Computed values

r2SCAN+rVV10 run on H-passivated 4H-SiC(0001̄), one H per surface C, after H→I exchange of 12.2 atoms per nm², 0.98 nm² surface cell (remark: a rebuilt layer, which a real surface needn't reach; from a provisional projection; on the hexagonally stacked one of this polytype's two terraces) finished: initial mean ICOHP of the Si–C back bonds that survive modification, for surface Si that ends up lifted and bonded to 3 added I = -7.27 eV, mean ICOHP of unbroken Si–C backbonds after surface modification (lifted surface Si bound to 3 added I) = -8.93 eV